DFT results

r2SCAN+rVV10 shifted to the HSE06 gap gives AuAg₄Br₅ in R3m a refractive index extrapolated to infinite wavelength of 2.25, an electronic contribution to the dielectric constant of 5.06, an optical constant n at 589 nm of 2.05, a long-wavelength birefringence of 0.356, a birefringence Δn at 589 nm of 0.081 and a direct optical absorption onset E_onset at 1 μm⁻¹ of 1.17 eV. r2SCAN+rVV10 shifted to the HSE06 gap predicts that Rb3Mg2USe6 in C2/m has a refractive index extrapolated to infinite wavelength of 2.30, an electronic contribution to the dielectric constant of 5.30, an optical constant n at 589 nm of 2.52, a long-wavelength birefringence of 0.121, a birefringence Δn at 589 nm of 0.215 and a direct optical absorption onset E_onset at 1 μm⁻¹ of 2.52 eV. r2SCAN shifted to the HSE06 gap predicts that TbHoO₄H₂ in Pm has a refractive index extrapolated to infinite wavelength of 1.84, an electronic contribution to the dielectric constant of 3.37, an optical constant n at 589 nm of 1.86, a long-wavelength birefringence of 0.050, a birefringence Δn at 589 nm of 0.051 and an Abbe number of 52. r2SCAN shifted to the HSE06 gap gives ThLiNS in P4/nmm a refractive index extrapolated to infinite wavelength of 2.46, an electronic contribution to the dielectric constant of 6.05, an optical constant n at 589 nm of 2.58, a long-wavelength birefringence of 0.071, a birefringence Δn at 589 nm of 0.078 and an Abbe number of 17. r2SCAN+rVV10 shifted to the HSE06 gap gives SnAu₂BaSe₄ in I222 a refractive index extrapolated to infinite wavelength of 2.76, an electronic contribution to the dielectric constant of 7.63, an optical constant n at 589 nm of 3.25, a long-wavelength birefringence of 0.280, a birefringence Δn at 589 nm of 0.459 and a direct optical absorption onset E_onset at 1 μm⁻¹ of 2.09 eV. r2SCAN+U shifted to the HSE06 gap gives MnRb₂F₅ in P4/mmm a refractive index extrapolated to infinite wavelength of 1.44, an electronic contribution to the dielectric constant of 2.07, an optical constant n at 589 nm of 1.45, a long-wavelength birefringence of 0.040, a birefringence Δn at 589 nm of 0.042 and an Abbe number of 65. r2SCAN shifted to the HSE06 gap+SOC gives WMoTe3Se in P3m1 a refractive index extrapolated to infinite wavelength of 3.83, an electronic contribution to the dielectric constant of 14.7, an optical constant n at 589 nm of 4.36, a long-wavelength birefringence of 0.808, a birefringence Δn at 589 nm of 0.826 and a direct optical absorption onset E_onset at 1 μm⁻¹ of 1.18 eV. r2SCAN+rVV10 shifted to the HSE06 gap gives SnBa₅S₆ in C2/m a refractive index extrapolated to infinite wavelength of 2.30, an electronic contribution to the dielectric constant of 5.31, an optical constant n at 589 nm of 2.45, a long-wavelength birefringence of 0.004, a birefringence Δn at 589 nm of 0.007 and an Abbe number of 11. r2SCAN+rVV10 shifted to the HSE06 gap gives Al₂InTlBr₈ in R-3 a refractive index extrapolated to infinite wavelength of 1.92, an electronic contribution to the dielectric constant of 3.67, an optical constant n at 589 nm of 1.97, a long-wavelength birefringence of 0.010, a birefringence Δn at 589 nm of 0.011 and an Abbe number of 22. r2SCAN shifted to the HSE06 gap predicts that Zn₂CuCa₂As₃ in P6₃/mmc has a refractive index extrapolated to infinite wavelength of 3.25, an electronic contribution to the dielectric constant of 10.5, an optical constant n at 589 nm of 3.87, a long-wavelength birefringence of 0.143, a birefringence Δn at 589 nm of 0.265 and a direct optical absorption onset E_onset at 1 μm⁻¹ of 1.89 eV. r2SCAN+rVV10 shifted to the HSE06 gap predicts that PbAg₂BaCl₆ in R3 has a refractive index extrapolated to infinite wavelength of 1.90, an electronic contribution to the dielectric constant of 3.63, an optical constant n at 589 nm of 1.95, a long-wavelength birefringence of 0.051, a birefringence Δn at 589 nm of 0.058 and an Abbe number of 28. r2SCAN+rVV10 shifted to the HSE06 gap predicts that In₂HgNa₂Br₆ in C2/m has a refractive index extrapolated to infinite wavelength of 1.96, an electronic contribution to the dielectric constant of 3.86, an optical constant n at 589 nm of 2.07, a long-wavelength birefringence of 0.040, a birefringence Δn at 589 nm of 0.078 and a direct optical absorption onset E_onset at 1 μm⁻¹ of 2.98 eV. r2SCAN shifted to the HSE06 gap predicts that RuCd₂F₈ in C2/m has a refractive index extrapolated to infinite wavelength of 1.63, an electronic contribution to the dielectric constant of 2.66, an optical constant n at 589 nm of 1.66, a long-wavelength birefringence of 0.046, a birefringence Δn at 589 nm of 0.052 and a direct optical absorption onset E_onset at 1 μm⁻¹ of 2.60 eV. r2SCAN shifted to the HSE06 gap+SOC gives Li₈N₂Po in I4₁md a refractive index extrapolated to infinite wavelength of 2.42, an electronic contribution to the dielectric constant of 5.86, an optical constant n at 589 nm of 2.64, a long-wavelength birefringence of 0.010, a birefringence Δn at 589 nm of 0.021 and a direct optical absorption onset E_onset at 1 μm⁻¹ of 2.59 eV. r2SCAN+rVV10 shifted to the HSE06 gap gives Th₂CCl₃ in C2/m a refractive index extrapolated to infinite wavelength of 2.70, an electronic contribution to the dielectric constant of 7.31, an optical constant n at 589 nm of 2.18, a long-wavelength birefringence of 0.141, a birefringence Δn at 589 nm of 1.233 and a direct optical absorption onset E_onset at 1 μm⁻¹ of 0.98 eV. r2SCAN+U shifted to the HSE06 gap gives Ti₅Ca₃O₁₂ in C2/c a refractive index extrapolated to infinite wavelength of 2.04, an electronic contribution to the dielectric constant of 4.17, an optical constant n at 589 nm of 2.15, a long-wavelength birefringence of 0.029, a birefringence Δn at 589 nm of 0.042 and a direct optical absorption onset E_onset at 1 μm⁻¹ of 2.41 eV. r2SCAN+rVV10 shifted to the HSE06 gap predicts that NpSc₂Cs₂S₆ in C2/m has a refractive index extrapolated to infinite wavelength of 2.16, an electronic contribution to the dielectric constant of 4.66, an optical constant n at 589 nm of 2.25, a long-wavelength birefringence of 0.151, a birefringence Δn at 589 nm of 0.191 and an Abbe number of 16. r2SCAN+rVV10 shifted to the HSE06 gap predicts that C2H8Li2N8O8 in C2/c has a refractive index extrapolated to infinite wavelength of 1.87, an electronic contribution to the dielectric constant of 3.51, an optical constant n at 589 nm of 2.03, a long-wavelength birefringence of 0.747, a birefringence Δn at 589 nm of 0.983 and a direct optical absorption onset E_onset at 1 μm⁻¹ of 2.47 eV. r2SCAN+U shifted to the HSE06 gap gives MnV(P2O7)2 in P1 a refractive index extrapolated to infinite wavelength of 1.98, an electronic contribution to the dielectric constant of 3.94, an optical constant n at 589 nm of 2.46, a long-wavelength birefringence of 0.146, a birefringence Δn at 589 nm of 0.890 and a direct optical absorption onset E_onset at 1 μm⁻¹ of 1.87 eV. r2SCAN shifted to the HSE06 gap gives Rh₂BaO₄ in Pmmn a refractive index extrapolated to infinite wavelength of 2.32, an electronic contribution to the dielectric constant of 5.37, an optical constant n at 589 nm of 2.43, a long-wavelength birefringence of 0.202, a birefringence Δn at 589 nm of 0.250 and an Abbe number of 15. r2SCAN shifted to the HSE06 gap gives MoRb₄F₁₀ in Cm a refractive index extrapolated to infinite wavelength of 1.52, an electronic contribution to the dielectric constant of 2.31, an optical constant n at 589 nm of 1.55, a long-wavelength birefringence of 0.025, a birefringence Δn at 589 nm of 0.044 and a direct optical absorption onset E_onset at 1 μm⁻¹ of 2.58 eV. r2SCAN shifted to the HSE06 gap predicts that copper(II) selenate (CuSeO₄) in Pnma has a refractive index extrapolated to infinite wavelength of 1.87, an electronic contribution to the dielectric constant of 3.48, an optical constant n at 589 nm of 1.91, a long-wavelength birefringence of 0.036, a birefringence Δn at 589 nm of 0.040 and an Abbe number of 27. r2SCAN shifted to the HSE06 gap predicts that Ca2La2MgTi3O12 in P21/c has a refractive index extrapolated to infinite wavelength of 2.19, an electronic contribution to the dielectric constant of 4.79, an optical constant n at 589 nm of 2.26, a long-wavelength birefringence of 0.044, a birefringence Δn at 589 nm of 0.047 and an Abbe number of 22. r2SCAN+rVV10 shifted to the HSE06 gap predicts that BiSbS₃ in C2/m has a refractive index extrapolated to infinite wavelength of 3.50, an electronic contribution to the dielectric constant of 12.3, an optical constant n at 589 nm of 4.28, a long-wavelength birefringence of 0.428, a birefringence Δn at 589 nm of 0.923 and a direct optical absorption onset E_onset at 1 μm⁻¹ of 1.46 eV.